Simulation summary

formula; symmetry; system; theory; remark; result
zinc-blende GeSi; F-43m; interstitial Cu; r2SCAN meta-GGA; "the spin is unsure; a lower state may be missing"; "unpaired electron count at charge +1 0.0; unpaired electron count at charge 0 1; local magnetic moment on the Cu atom in charge state 0, within its PAW sphere 0.12 μ_B"
unpassivated monoclinic HfO2(-111) surface; -; "reaction Hf(NMe2)3* → Hf(NMe2)2* + NMe2* (further dissociation; following Hf(NMe2)4 → Hf(NMe2)3* + NMe2*; the grafted Hf is bonded to three O of the surface), 1.31 nm² surface cell"; RPBE//r²SCAN+rVV10; not checked against measurements; reaction energy, E(products) − E(reactants) 1.41 eV
low-density amorphous InGaZnO4 (4.75 g/cm³); -; 24 In atoms, melt-quench model no. 5, without defects; r2SCAN meta-GGA; "not checked against measurements; a learned potential made the glass"; "rms deviation of per-atom initial-state In 1s shifts from their mean 0.29 eV; most negative initial-state In 1s XPS chemical shift from the mean binding energy -0.56 eV; most positive initial-state In 1s chemical shift from the average binding energy of these indium atoms 0.57 eV"
reaction Si(SH)4(g) → Si(SH)3(g) + SH(g); -; -; ωB97M-V//ωB97X-D3(BJ); not checked against measurements; ΔE_diss(0 K) 3.74 eV
wurtzite beryllium monoxide; -; Cu substitutional on Be (Cu_{Be}); DD-RSH-CAM; -; "nearest-neighbour Cu–O distance, charge state -1 1.94 angstrom; off-centre displacement of the Cu atom at charge -1 0.03 angstrom; nearest-neighbour Cu–O distance, charge state -3 1.94 angstrom; off-centre displacement of the Cu atom at charge -3 0.12 angstrom"
CH3 on Ru(0001) with every fcc hollow filled by H; -; molecular adsorption, coverage 0.99 nm⁻²; RPBE; "not checked against measurements; at best metastable, as a reacted form is lower in r2SCAN+rVV10"; Ead (negative values indicate attraction to the surface) -0.74 eV
layer of CH3 adsorbed on the molybdenum/silicon-terminated (110) face of tetragonal-phase MoSi2; -; surface cell area 1.25 nm²; r²SCAN+rVV10//rev-vdW-DF2; "not checked against measurements; the surface itself rearranges; a forced packing, past saturation"; "average adsorption energy per adsorbate at a coverage of 11.2 nm⁻² (negative if bound) -1.42 eV; average adsorption energy per adsorbate at a coverage of 12.0 nm⁻² (negative if bound) -1.22 eV"
slab of Si(111) whose top-layer atoms are each capped with one H; -; etch step (*Si)SiH2F + HF(g) + H2O(g) → *SiH + H2O(g) + SiH2F2(g) (HF breaking the last Si-Si back bond, with H2O as the proton's relay), 1.15 nm² surface cell; HSE06-D3(BJ)//r²SCAN+rVV10; r2SCAN+rVV10 missed its lab check on barriers; "barrier height ΔE‡ above the adsorbed pre-reaction complex 1.08 eV; transition state energy ETS referenced to the free reactants 0.31 eV; reverse barrier height measured from the adsorbed product state 1.80 eV"
amorphous SiO2 with 4.1 OH per nm²; -; "Mo(C6H6)2 adsorbed on a full inhibitor layer of (dimethylamino)trimethylsilane (bound by SiMe3(NMe2) + H* → SiC3H9* + C2H7N; 2.8 per nm²), 1.45 nm² cell"; ωB97M-V//r²SCAN+rVV10; "not checked against measurements; a structure isn't fully relaxed; one patch of a glass that a learned potential made; the slab has a lower form"; non-dissociative adsorption energy (negative if bound) -0.72 eV
silicon dangling bond back-bonded to three oxygen atoms near the interface of SiO2 with Si0.75Ge0.25(110) coherently strained to Si; -; 4.3 Å into the amorphous SiO2 from interface 2, total charge 0, reaction: Si• + H2 → Si-H + H; LC-ωPBE; "one path at one site in one model; the same calculation in HSE06 missed its lab check"; "transition-state energy relative to the isolated neutral dangling bond and gas-phase H2 0.65 eV; ΔE of reaction, isolated reactants to isolated products 0.24 eV"
NiCp(NO) adsorbed on Ni/Si-terminated NiSi(111); -; -; optB88-vdW//rev-vdW-DF2; the same calculation in rev-vdW-DF2 missed its lab check; "adsorption energy, with more negative values meaning stronger binding -2.86 eV; energy of formation from Ni(s), CH4(g), NH3(g), H2O(g) and H2(g) 6.27 eV"
cyclic surface species [CH2CH2CHCHCH] on the Si termination of CoSi2(111); -; -; r²SCAN+rVV10//rev-vdW-DF2; the same calculation in rev-vdW-DF2 missed its lab check; formation energy relative to CH4(g) and H2(g) 4.80 eV